Computed values

| Crystal | System | Method | Remark | Result |
|---|---|---|---|---|
| Si(100)-(2×1) surface with all dimers doubly occupied by F (one per dimer atom) | one impact of a neutral 50 eV Ar atom, perpendicular incidence, path 1.28 Å from F lying 1.5 Å above the top and 1.26 Å from Si lying at the top itself, slab temperature 0 K, depths referenced to the highest host atom, positive downward | r2SCAN molecular dynamics | one trajectory, not a mean | slab kinetic energy at 0.8 fs 0.00 eV; slab kinetic energy at 5 fs 0.00 eV; slab kinetic energy at 9.2 fs 0.02 eV; slab kinetic energy at 13.5 fs 0.59 eV; slab kinetic energy at 18.1 fs 4.64 eV; slab kinetic energy at 22.9 fs 8.82 eV |
| a-Si₃N₄ with F and NH after structural rearrangement | one impact of a neutral 50 eV Ar atom, incident at 75° from the normal, on a line that passes 1.95 Å from F 0.4 Å below the top and 1.99 Å from H 0.7 Å above the top, slab at 0 K, depths below the host's highest atom, negative above it | r2SCAN molecular dynamics | one trajectory, not a mean; a learned potential made the glass | slab kinetic energy at 0.8 fs 0.00 eV; slab kinetic energy at 5 fs 0.00 eV; slab kinetic energy at 9.2 fs 0.00 eV; slab kinetic energy at 13.4 fs 0.00 eV; slab kinetic energy at 17.6 fs 0.00 eV; slab kinetic energy at 21.8 fs 0.00 eV |
| fluorinated (1̄11)-oriented surface of monoclinic-phase HfO₂ with fluorine at 18.3 atoms per square nanometre | one impact of a neutral 50 eV Kr atom, normal incidence, aimed 0.1 Å from the highest Hf atom, on a line passing 0.54 Å from an F 1.8 Å above the top and 0.10 Å from an Hf at the top, slab at 0 K, depths below the host's highest atom, negative above it | r2SCAN molecular dynamics | one trajectory, not a mean | slab kinetic energy at 226.6 fs 12.10 eV; slab kinetic energy at 433.5 fs 10.29 eV |
| clean MgO(100) surface | one impact of a neutral 25 eV Ar atom, normal incidence, on a line 0.62 Å from O and 1.48 Å from Mg, both at the top, slab at 0 K, depth measured down from the highest host atom, negative above it | r2SCAN molecular dynamics | the total energy wasn't well conserved; one trajectory, not a mean | slab kinetic energy at 84.4 fs 5.77 eV; slab kinetic energy at 122.9 fs 9.83 eV; slab kinetic energy at 136.2 fs 9.90 eV; slab kinetic energy at 148.5 fs 8.91 eV; slab kinetic energy at 172.2 fs 7.64 eV; slab kinetic energy at 214.6 fs 6.86 eV |